Computed values

## O vacancy in the interface region of SiO$_{2}$ on Si(001), model 2, 1.4 Å into the Si from interface 1, total charge 0, reaction: Si-Si + NH3 → Si-NH2 + H-Si
r2SCAN + transition-state theory with a kT/h prefactor results
remark: one path at one site in one model; the bonds that change differ from those named; may include a change elsewhere in the stack; not checked against measurements
log10 of the zero-point-energy-corrected forward reaction frequency in Hz (s⁻¹) at 125 °C: 0.5
log10 of the zero-point-energy-corrected forward reaction frequency in Hz (s⁻¹) at 400 °C: 5.8
common logarithm of the zero-point-corrected back-reaction rate in s⁻¹ at 125 °C: 3.2
common logarithm of the zero-point-corrected back-reaction rate in s⁻¹ at 400 °C: 7.4